r²SCAN run on 4H-carborundum, complex formed by a Sc-for-Si substitution and a vanadium-for-Si substitution, Si(k) and Si(k) sites, total magnetization 1 μ_B (q = -1) and 2 μ_B (q = -2) (remark: the pair isn't bound at some charges; this method missed its lab check) finished: (−/2−) level relative to the valence band maximum = 2.48 eV, (−/2−) level's depth below the conduction band minimum = 0.12 eV
LC-ωPBE-D3(BJ)/SMD//B3LYP-D4 run on wet-chemical oxidation of the Ge-Ge bond in the germanium model cluster Ge(OH)3-GeH3 by aqueous H2O2 containing HF, 3 additional explicit water molecules, 1 M preassociated etchant, stepwise oxidation (remark: this method missed its lab check) finished: ΔG(separated reactants → reactant complex) at 25 °C = 15.3 kJ mol⁻¹, relative Gibbs energy of transition state 1 with respect to the separated reactants, Ge-O bond forming, Ge-Ge bond breaking and 2 H transfers, at 25 °C = 97.2 kJ mol⁻¹, Gibbs free energy of the intermediate (bond cleaved, nothing in its place) relative to the separated reactants at 25 °C = 77.3 kJ mol⁻¹, Gibbs energy of the second transition state relative to the separated reactants (Ge-O forms, O-O breaks and 3 H transfers, 25 °C) = 166.8 kJ/mol, product-complex free energy at 25 °C, referenced to the free reactants = -360.0 kJ mol⁻¹
B2GP-PLYP-D3(BJ)//ωB97X-D3(BJ) run on gas-phase dissociative ionization e⁻ + PMe2(SiMe3) → PMe(SiMe3) + CH3⁺ + 2 e⁻ (remark: not checked against measurements) finished: 0 K thermochemical limit for the reaction = 12.73 eV
r²SCAN run on Ag interstitial in a-ZrB2, atom relaxed after insertion at the largest voids, unweighted mean over sites (remark: a learned potential made the glass) finished: q_Bader(Ag) at the lowest-barrier saddle point = -0.41 e, Bader volume of Ag at the saddle point of the lowest-barrier hop = 18.3 Å³, magnetic moment of Ag at the saddle point of the lowest-barrier hop = 0 Bohr magnetons, nearest-neighbour distance of Ag at the saddle point of the lowest-barrier hop = 2.16 Å